First-principles data

compound  symmetry  system  functional  remark  calculated band gap [eV]  observed
cubic Cs$_{2}$PoI$_{6}$  Fm$\bar{3}$m  -  HSEsol  -  2.4  -
orthorhombic AuUCsSe$_{3}$  Cmcm  (1 1 0) face, 8.0 Å film  DFT-LDA  -  0.0  -
BaPtTeO6  P312  (11-20) surface, 10.5 Å film  hybrid DFT (HSE06)  doubtful: the cells may differ in a second way, such as a distortion that only some of them made, so their differences needn't come from the stated change  2.5  -
Fe3Ga2  -  (10-11) film, about 8 Å thick, with Cu for the outermost Fe  hybrid DFT (HSE06)  -  0.0  -
hexagonal Sn$_{2}$Al$_{3}$FeY$_{3}$  P$\bar{6}$2m  (10$\bar{1}$0) face, 6.2 Å film  DFT (r2SCAN)  -  0.0  -
orthorhombic AgScSe$_{2}$  P2$_{1}$2$_{1}$2$_{1}$  (1 0 0) face, 9.9 Å film  optPBE-vdW  -  1.0  -
tetragonal Sn$_{2}$Pb$_{2}$S$_{3}$Se  P4mm  (1 1 0) face, 8.8 Å film  DFT-LDA  -  0.7  -
VWIr2  Imma  -  DFT (PBEsol)  -  0.0  -
trigonal Y$_{2}$BaS$_{3}$  P$\bar{3}$m1  (10$\bar{1}$0) face, 10.3 Å film  DFT (PBEsol)  -  0.0  -
In$_{2}$AgNi$_{2}$  -  slab cut parallel to the (0001) plane, about 10 Å thick (on the ordered crystal's own axes), with Al for the outermost In  hybrid DFT (HSE06)  -  0.0  -
rhombohedral RbCsO  R3m  -  MGGAC  -  1.3  -
monoclinic RbKCs$_{2}$Te$_{6}$  Cm  -  hybrid DFT (HSE06)  -  1.3  -
Sc4FeCoSi2Ge2  Cm  -  hybrid DFT (HSE06)  -  0.0  -
CuSbSe  Pmn21  (100) surface, 3.8 Å film  vdW-DF-cx  -  0.4  -
CaZr4Zn5  P4/mmm  (110) surface, 7.1 Å film  hybrid DFT (HSE06)  -  0.0  -
HgGaTeI  P3m1  -  rVV10  -  0.4  -
hexagonal CmCl$_{3}$  P6$_{3}$/m  (0001) face, 10.3 Å film  DFT (r2SCAN)  -  3.3  -
VTaC2  C2/m  -  DFT (PBEsol)  -  0.0  -
PdAuIn  R-3m  (11-20) surface, 8.8 Å film  DFT (r2SCAN)  -  0.0  -
tetragonal MoNb$_{4}$  I4/m  (1 0 1) face, 8.8 Å film  optB88-vdW  -  0.0  -
monoclinic Cu$_{2}$SiSe$_{3}$  Cc  (0 1 0) face, 17.4 Å film  hybrid DFT (HSE06)  -  1.2  -
rhombohedral CuCo$_{2}$Sc$_{4}$  R$\bar{3}$m  (0001) face, 7.0 Å film  DFT (PBEsol)  -  0.0  -
SnAt2  C2/m  -  hybrid DFT (HSE06)  -  1.6  -
orthorhombic platinum silicide  -  -  GAM  -  0.0  band gap 0 eV (B31, a metal, no gap)
tetragonal GaInTi$_{2}$  P4/mmm  (1 1 0) face, 6.1 Å film  DFT (PBEsol)  -  0.0  -
monoclinic NiCo$_{4}$RuFe$_{4}$  Pm  -  TM  -  0.0  -
Mg2CuNiGe2  -  (010) film, about 12 Å thick ({001} on the underlying tetragonal axes), with In for the outermost Mg  HSEsol  -  0.0  -
monoclinic Ni$_{8}$PtV$_{2}$  C2/m  -  DFT (r2SCAN)  -  0.0  -
tetragonal indium arsenate  I4$_{1}$/amd  (1 1 0) face, 9.7 Å film  HSEsol  -  3.6  -
monoclinic GaIn$_{5}$Sb$_{6}$  C2  (1 0 0) face, 6.8 Å film  DFT (PBEsol)  -  0.3  -
tetragonal Al$_{8}$Ga$_{3}$InY$_{4}$  I4/mmm  -  hybrid DFT (HSE06)  -  0.0  -
tetragonal WZn$_{2}$MgN$_{4}$  I$\bar{4}$2m  -  N12  -  2.5  -